Simulation summary

According to rev-vdW-DF2, an ordered monolayer of the phosphonic acid C4H11O3P (R-PO(OH)2 → RPO3H* + H*, R = butyl, H* on a surface anion) on bare (10-10) surface of AlN (remark: not checked against measurements; a small difference, which magnifies errors; at one density or more, protons moved, so the layer isn't quite the equation's product) has a ΔE_rxn per additional molecule for a coverage change from 2.59 to 3.24 nm⁻² (exothermic if negative) of -6.9 eV.
At the r2SCAN on HSE06 geometries level, a rhodium substitutional on hafnium in HfZrO4 (HZO) in Pc (polar orthorhombic phase, Hf and Zr in alternate (001) planes, charge 0, spin 1/2, about C1 symmetry, nucleus: Zr with 7 O at 2.08 to 2.30 Å, 3.65 Å from the atom with the most spin) (remark: hardly checked against measurements for such a metal; the isotropic part is numerically unsure by about 3 MHz; the isotropic part lacks core polarization; in a test radical the isotropic part was over 25% off the all-electron value) shows an a_iso(⁹¹Zr) of -6.43 MHz.
According to HSE06 on r2SCAN geometries, an O atom (bonded to 2 In and 2 Zn; 3.31 Å from the defect) at an O vacancy holding two H (charge +2; as one H on metal and a hydroxyl; the missing O was bonded to 3 In and 1 Zn; nearest metals Zn at 1.7 Å, In at 2.0 Å, In at 2.6 Å, In at 3.0 Å and In at 3.6 Å) in a-InZnO (In:Zn = 1:3) (remark: such values missed their lab check; a learned potential made the glass; the sign means little, as η is near 1) has a ¹⁷O NMR quadrupolar coupling parameter C_Q of -2.56 MHz.
At the r2SCAN level, a Ga atom (bonded to 4 O; to 5 O without the defect; 3.30 Å from the defect) at interstitial H (charge -1; as a hydroxyl; nearest metals Ga at 2.3 Å, Zn at 2.5 Å, In at 2.6 Å, Ga at 3.1 Å and In at 3.1 Å) in amorphous In-Ga-Zn oxide (In:Ga:Zn = 2:3:1) (remark: such values missed their lab check; a learned potential made the glass; metals trap two of the electrons, and in HSE06 such forms are almost never as stable as charge +1; includes a lasting rearrangement of the glass) shows a ⁷¹Ga quadrupole coupling constant (C_Q) of 24.1 MHz and a ηQ of 0.28.
According to transition-state theory with Eckart tunneling on r2SCAN-D4//ωB97X-D3(BJ), the protolytic elimination of HCl from WOClI3 + HI to form WOI4 in the gas phase (remark: the same calculation in ωB97M-V missed its lab check on rates) has a log10 of the bimolecular rate constant in cm³/(molecule·s) at 100 °C (high-pressure limit) of -20.0, a log10 of the bimolecular rate constant in cm³/(molecule·s) at 200 °C (high-pressure limit) of -18.8, a log10 of the bimolecular rate constant in cm³/(molecule·s) at 300 °C (high-pressure limit) of -18.0 and a log10 of the bimolecular rate constant in cm³/(molecule·s) at 400 °C (high-pressure limit) of -17.4.
At the r2SCAN+rVV10 level, the ligand transfer F* + TiCl4 → Cl* + TiFCl3, which hands Cl to a top Zr atom (originally bonded to 5 F and 3 O; already with 2 Cl in place of as many F) on fluorinated m-ZrO2(-111) with 18.0 F/nm² (1.33 nm² cell) (remark: other bonds change too; the saddle covers only part of the step; the starting surface has a lower form; the surface is metastable, as it has a lower form) shows a zero-point energy correction to the transition-state energy, relative to the separated reactants of 0.02 eV.
According to DD-PBE0 on HSE06 geometries, a technetium substitutional on zinc in wurtzite zinc oxide (charge +2, spin 1/2, about Cs symmetry, nucleus: O with 3 Zn at 1.95 to 1.97 Å and 1 Tc at 2.15 Å, 2.15 Å from the atom with the most spin) (remark: the ground state is unsure) has a nuclear quadrupole coupling constant of ¹⁷O of 0.65 MHz and a net spin within the atom's Voronoi cell of 0.011 electrons.
At the PBEsol on r2SCAN geometries level, nickel diffusion by exchange with a vacancy in hexagonal NbSi2 (niobium disilicide) in P6222 (on Si's site, paired with a vacancy of Si) (remark: not checked against measurements) shows a binding energy of the solute–vacancy pair (positive values mean binding) of -0.09 eV.